Calculated properties

- elemental silicon, complex formed by a C substitutional and a F interstitial (C$_{\mathrm{Si}}$–F$_{\mathrm{i}}$), net magnetization 0 μB (q = +1), 1 μB (q = 0): r²SCAN (remark: one charge is never the lowest (negative U); from an extrapolated curve; such barriers missed their lab check, and real ones can be far lower) classical electron capture barrier at charge +1 from the configuration coordinate diagram 0.00 eV, ΔE$_{b}$ for hole capture, q = 0 (classical, from potential energy curves along the configuration coordinate) 0.24 eV
- 4H-carborundum, complex formed by Si-site Mg and C-site P (MgSi–PC), on the quasi-cubic site of C and the quasi-cubic site of Si, net spin 2 μB at charge +1 and 1 μB at charge 0: r²SCAN (remark: the spin is unsure; such barriers missed their lab check, and real ones can be far lower) ΔE$_{b}$ for hole capture, q = 0 (classical, from potential energy curves along the configuration coordinate) 0.01 eV, Marcus activation energy for hole capture by the defect in charge state 0 0.01 eV
- baddeleyite (zirconium(IV) oxide), native Zr interstitial (Zr$_{\mathrm{i}}$), net magnetization 1 μB (q = +1), 0 μB (q = 0): DD-r2SCAN (remark: such barriers missed their lab check, and real ones can be far lower) classical electron capture barrier at charge +1 from the configuration coordinate diagram 0.06 eV, Marcus activation energy for electron capture by the defect in charge state +1 0.04 eV
- rutile TiO2 (space group P42/mnm), Tc on Ti's site, net spin 3 μB at charge 0 and 2 μB at charge -1: r²SCAN (remark: one charge would lose its carrier to a band; depends on the cell's size; from an extrapolated curve; such barriers missed their lab check, and real ones can be far lower) classical electron capture barrier at charge 0 from the configuration coordinate diagram 0.16 eV, Marcus activation energy for electron capture by the defect in charge state 0 0.17 eV